Simulation summary

Co₃PtAl₄ [Pmmm, orthorhombic] | r2SCAN meta-GGA | mean atomic volume: 12.1 Å^3/atom
MgCoIrSn [F4̄3m, cubic] | MS-B86bl | mean atomic volume: 15.3 Å^3/atom
Cd₃Y₄Fe₂ [P2/m, monoclinic] | MACE-MPA-0 (machine-learned potential) | mean atomic volume: 23.8 Å^3/atom
Y₂Sc₃Ga₂N₇ [I4mm, tetragonal] | MACE-MPA-0 (machine-learned potential) | lowest optical-branch frequency at the BZ center (negative for an imaginary mode): -223.7 cm⁻¹